Calculated properties

r2SCAN+rVV10 run on C6H10Cl2Cu2N2O2 (C2/c) (remark: elastically unstable) finished: density = 2.09 g/cm³
r2SCAN run on Pd6Zn (R-3m) (remark: elastically unstable) finished: density = 11.3 g/cm³
r2SCAN run on Ba11Bi9O30 (P-1) finished: density = 7.67 g/cm³
r2SCAN run on TiMoAl2 (P4/mmm) (remark: elastically unstable) finished: density = 5.34 g/cm³
r2SCAN run on Mg2Ag5In2 (Amm2) finished: density = 8.05 g/cm³
r2SCAN run on Ba4Cu6F19 (I23) finished: density = 5.15 g/cm³
r2SCAN run on Zr2AuGa (P4/mmm) finished: density = 9.81 g/cm³
r2SCAN run on SrIn2F6 (C2/c) (remark: elastically unstable) finished: density = 3.91 g/cm³